{"compound": "Al₂Cu", "space_group": "P-3m1", "lab value": "Al2Cu (I4/mcm): formation enthalpy -9.75 kcal/mol (298 K)", "method": "PET-OMat-S (machine-learned potential)", "energy of formation [eV per atom]": -0.11}
{"compound": "Al₂AsGaSb₂", "space_group": "P3m1", "method": "PET-OMat-S+D3(BJ) (machine-learned potential)", "energy of formation [eV per atom]": -0.15}
{"compound": "MgP₂S₆Sn", "space_group": "C2", "method": "rev-vdW-DF2", "volume [Å³ per atom]": 22.7}
{"compound": "Al₂CuRh", "space_group": "P4/mmm", "method": "LDA", "remark": "doubtful: it includes the strain energy of another functional's geometry", "energy of formation [eV per atom]": -0.64}
{"compound": "ordered Nb₃Al₀.₅In₀.₅", "space_group": "Pm-3", "method": "PBE", "remark": "doubtful: the cell and its end members may not have kept one structure", "energy of mixing from Nb3Al and Nb3In in the Pm-3n structure [meV/atom]": 1.217}
{"compound": "NbS₃SeW", "space_group": "P3m1", "system": "S-site Br (site 3 of 3), 8.33% Br doping", "method": "PBE+D3(BJ)", "density of states within about 0.4 eV of the Fermi level [states/eV per atom]": 0.314}
{"compound": "MoTi", "space_group": "Cmmm", "method": "PBEsol", "density of states within about 0.2 eV of the Fermi level [states/eV per atom]": 1.164, "mean Fermi velocity [10⁵ m/s]": 4.559}
{"compound": "CGeSi₄", "space_group": "Pm", "system": "Si-site Sb (site 7 of 8), on 1 of 24 sublattice sites", "method": "PBEsol", "density of states within about 0.4 eV of the Fermi level [states/eV per atom]": 0.216}
{"compound": "Ga4SeS2Te3", "space_group": "Cm", "method": "PBE+D3", "density of states within about 0.4 eV of the Fermi level [states/eV per atom]": 0.270}
{"compound": "rhombohedral indium oxide(0001) surface", "system": "d_slab = 4.9 Å", "lab value": "bulk In2O3 (bixbyite, Ia-3): band gap 2.93 eV", "method": "PBEsol", "calculated smallest direct gap [eV]": 1.229}
{"compound": "IrRe₃", "space_group": "I4/mmm", "method": "PBE", "density of states within about 0.2 eV of the Fermi level [states/eV per atom]": 0.735, "mean Fermi velocity [10⁵ m/s]": 5.734}
{"compound": "Ni3Sn4", "space_group": "C2/m", "method": "LDA", "density of states within about 0.2 eV of the Fermi level [states/eV per atom]": 0.424}
{"compound": "MoO₄Ta(001) surface", "space_group": "P2₁/c", "system": "d_slab = 7.4 Å", "method": "PBE", "work function [eV]": 4.99}
{"compound": "Mo2S3Se", "space_group": "P-3m1", "system": "neutral Se-on-S antisite (site 2 of 3), 36-atom cell", "method": "PBE+D3(BJ)", "mean outward shift of the defect site's first shell of neighbours [Å]": 0.041, "largest shift of a host atom [Å]": 0.047}
{"compound": "zincblende gallium nitride(110) surface", "space_group": "F-43m", "system": "d_slab = 9.5 Å", "lab value": "GaN (P63mc): ionisation energy 7.5 eV (p-type; sum of electron affinity and band gap)", "method": "PBE0@PBE", "ionization potential [eV]": 7.05}
{"compound": "ordered Hf₀.₅Zr₀.₅O₂", "space_group": "P-4m2", "system": "neutral Hf monovacancy, simulation box of 24 atoms", "method": "PBE", "net spin moment of the cell [μB]": 4, "largest spin moment on one atom [μB]": 0.766}
{"compound": "Ag₂NiPd", "space_group": "Pmmm", "method": "PBE", "remark": "doubtful", "density of states within about 0.2 eV of the Fermi level [states/eV per atom]": 0.953, "spin polarisation near the Fermi level [%]": -54.97}
{"compound": "orthorhombic BaCl2", "space_group": "Pnma", "system": "Te substituting for Cl (12-fold site), 12.5% Te", "method": "PBEsol", "lattice constant a [Å]": 7.908, "lattice constant b [Å]": 4.722, "lattice constant c [Å]": 9.899, "mean distance from the doped site to its 12 nearest neighbours [Å]": 3.670, "change in volume per atom [%]": 8.216}
{"compound": "ScGaAlN3", "space_group": "I4mm", "method": "PBEsol", "volume [Å³ per atom]": 9.8}
{"compound": "BaSnF4", "space_group": "P4/nmm", "system": "sheet, 2 layers", "method": "HSE06@PBE", "ionization potential [eV]": 6.31}
{"compound": "beta-quartz GeO2", "space_group": "P6222", "lab value": "GeO2 (phase not stated): formation enthalpy -538 kJ/mol (298 K)", "method": "LDA", "energy of formation [eV per atom]": -1.85}
{"compound": "half-Heusler AuLuSn(110) surface", "system": "d_slab = 4.6 Å", "method": "PBEsol", "electron affinity [eV]": 3.65}
{"compound": "ordered PtSi₀.₅Ge₀.₅(010) surface", "space_group": "Pmc2₁", "system": "d_slab = 6.1 Å", "method": "rev-vdW-DF2", "work function [eV]": 4.79}
{"compound": "Be₃STe₂", "space_group": "Cc", "system": "Be-site B (site 3 of 3), on 1 of 18 sublattice sites", "method": "LDA", "remark": "doubtful: it includes the strain energy of another functional's geometry", "substitution energy [eV]": 3.12}